When Na5TlCo2Hf2V6O24 (space group No. 15) is calculated with DFT (r2SCAN), the modulus of rigidity (G) is 40 GPa and the Young modulus is 102 GPa. We ran DFT (r2SCAN) on the (203) surface of NiPd3Pt2 (space group P4/mmm) and found that its work function is 4.92 eV.